First-principles data

Crystal; Symmetry; Case; Theory; Magnetic moment [Bohr magnetons per atom]
monoclinic Nb₂TiVS₈; Cm, #8; biaxially strained by +1% in the (001) plane; DFT-PBEsol; 0.09
Co3PdPt3; R3; on the lattice of Co3PdNi3; DFT-PBE; 0.81